Hg2ZnTe2S (Cmc21); strained cells' levels (r2SCAN, without spin-orbit coupling); electrons' deformation potential 6.1 eV
PbSb2Te4 (R-3m), temperature: 600, bands: hse06, carriers: electrons, doping: 19; strained cells' levels (r2SCAN, without spin-orbit coupling); electrons' deformation potential 3.8 eV
K2Sb4S7 (C2/c); strained cells' levels (r2SCAN, without spin-orbit coupling); electrons' deformation potential 2.9 eV
orthorhombic lithium thiogallate; strained cells' levels (r2SCAN, without spin-orbit coupling); electrons' deformation potential 3.4 eV
CuGaTeS (Cc), temperature: 600, bands: hse06, carriers: electrons, doping: 19; strained cells' levels (r2SCAN, without spin-orbit coupling); electrons' deformation potential 7.2 eV
MgCdSe2 (P-4m2); strained cells' levels (r2SCAN, without spin-orbit coupling); electrons' deformation potential 3.2 eV
Bi2In4Se9 (P-3c1), temperature: 300, bands: hse06, carriers: electrons, doping: 19; strained cells' levels (r2SCAN, without spin-orbit coupling); electrons' deformation potential 3.7 eV
chalcopyrite zinc germanium arsenide (I-42d); strained cells' levels (r2SCAN, without spin-orbit coupling); electrons' deformation potential 8.0 eV
Ag2MgGeS4 (P-42m); strained cells' levels (r2SCAN, without spin-orbit coupling); electrons' deformation potential 2.5 eV
Zn2TeSe (R3m); strained cells' levels (r2SCAN, without spin-orbit coupling); electrons' deformation potential 4.9 eV
ZnInAsSe (R3m); strained cells' levels (r2SCAN, without spin-orbit coupling); electrons' deformation potential 5.5 eV
InGa3Te4 (P63mc); strained cells' levels (r2SCAN, without spin-orbit coupling); electrons' deformation potential 2.3 eV